DFT results

When the (100) surface of CdHgZn3Se5 [Imm2] (4.1 Å film) is calculated with LDA (remark: doubtful: it includes the strain energy of another functional's geometry), the surface energy σ is 0.38 J/m^2. We ran r2SCAN+SOC on the (001) facet of InRh4Sn6 [#121] (9.7 Å slab) (remark: doubtful) and found that its density of states within about 0.2 eV of the Fermi energy is 0.438 states/eV per atom. We ran SevenNet-0+D3(BJ) (machine-learned potential) on Ga_Al^0 (site 2 of 2) in Al2GaN3 [#12] (48-atom simulation cell, with respect to the elemental phases) and found that its defect formation enthalpy ΔHf is 2.39 eV. When Se_Sb (next to 1 Ga and 3 In) in As5Ga6In2Sb3 [#156] (1-in-9 replacement) is calculated with r2SCAN, the a is 4.180 angstrom, the c lattice constant is 27.83 angstrom, the average of the 4 shortest interatomic distances from the doping site is 2.663 angstrom and the change in average atomic volume is -0.578 %. We ran PBEsol on a (010) film of Ca3YZr2N6 (about 10 Å thick ({11-20} on the underlying hexagonal axes)) and found that its density of states within about 0.2 eV of the Fermi energy is 0.641 states/eV per atom. We ran rev-vdW-DF2 on Bi_Sb in AuSbSn [#216] (1-in-8 replacement) and found that its density of states within about 0.4 eV of the Fermi energy is 0.402 states/eV per atom. We ran PBEsol on Ni4O8Zn [#166] (remark: not the ground state) and found that its density of states within about 0.4 eV of the Fermi energy is 0.525 states/eV per atom, its spin polarization around the Fermi energy is 17.66 % and its maximum spin magnetic moment on a single atom is 1.334 μB. When the (10-10) surface of Zr3PtCu2Al3 [P-62m] (11.4 Å film) is calculated with HSE06, the density of states within about 0.2 eV of the Fermi energy is 0.356 states/eV per atom. When C4CrO4V7 [#8] is calculated with PBEsol, the volume is 8.9 Å³/atom. When Ag4AuIn [#156] is calculated with r2SCAN, the a is 2.993 angstrom, the c lattice constant is 14.18 angstrom, the theoretical density is 11.22 g/cm³, the average nearest-neighbour interatomic distance is 2.903 angstrom and the shortest interatomic distance is 2.879 angstrom. We ran SevenNet-0 (machine-learned potential) on a neutral C interstitial in La3Ag5Zn6 [C2/m] (28-atom cell, from the pure elements) and found that its defect formation enthalpy ΔHf is 2.01 eV. When Hf_Ba (site 2 of 3) in Ba3LaO12Ti4 [#123] (1-in-6 replacement) is calculated with HSE12, the density of states within about 0.4 eV of the Fermi energy is 0.237 states/eV per atom. When the (100) facet of Ir5Ta [#65] (3.9 Å slab) is calculated with MS0, the work function φ is 5.13 eV. We ran optB86b-vdW on Va_Ta^0 in CMo2N2Ta [#187] (simulation box of 24 atoms) and found that its density of states within about 0.4 eV of the Fermi energy is 0.318 states/eV per atom. We ran r2SCAN on Zn_Fe (next to 4 B, 8 Co, 1 Fe and 2 Ni) in B4Co4Fe3Ni [#35] (1-in-9 replacement) and found that its density of states within about 0.4 eV of the Fermi energy is 0.548 states/eV per atom, its spin polarization around the Fermi energy is -53.71 %, its net μ_spin per cell is 34.9 μB and its maximum spin magnetic moment on a single atom is 2.625 μB. When the (101) facet of GaKPo2 [#140] (8.2 Å slab) is calculated with r2SCAN, the VBM depth below vacuum is 4.66 eV. When CaCu4Mg2 [#139] is calculated with AM05, the density of states within about 0.4 eV of the Fermi energy is 0.386 states/eV per atom. We ran AM05 on MoNi2Si3 [#26] and found that its density of states within about 0.4 eV of the Fermi energy is 0.266 states/eV per atom. When Pb_Al (site 1 of 3) in Al3AuNi4 [#123] (1-in-12 replacement) is calculated with SG4, the density of states within about 0.4 eV of the Fermi energy is 0.492 states/eV per atom. We ran rVV10 on a neutral Al vacancy in AlSCl [P21/m] (48-atom cell) and found that its net μ_spin per cell is 1 μB and its maximum spin magnetic moment on a single atom is 0.323 μB. We ran r2SCAN on Br3ClCs2I2Ta [#42] (remark: doubtful: a missing or small moment may come from starting with too little spin, or none) and found that its density of states within about 0.4 eV of the Fermi energy is 0.753 states/eV per atom. When Va_Ni^0 in Ni4P2Zr [#136] (28-atom simulation cell, with respect to the elemental phases) is calculated with r2SCAN+rVV10, the defect formation enthalpy ΔHf is 1.16 eV. We ran GAM on Na_Rh in CsCl-type InRh [#221] (1-in-16 replacement) and found that its density of states within about 0.4 eV of the Fermi energy is 0.494 states/eV per atom. When PdZn5 [#38] is calculated with r2SCAN, the a is 4.272 angstrom, the lattice constant b is 2.785 angstrom, the c lattice constant is 14.20 angstrom, the theoretical density is 8.520 g/cm³, the average nearest-neighbour interatomic distance is 2.651 angstrom and the shortest interatomic distance is 2.642 angstrom.